Computed values

According to HSE, the (0001) facet of trigonal ZnCuAs [P-3m1, No. 164] (film thickness 14.4 Å) has a DOS near EF (about ±0.2 eV) of 0.318 states/eV per atom.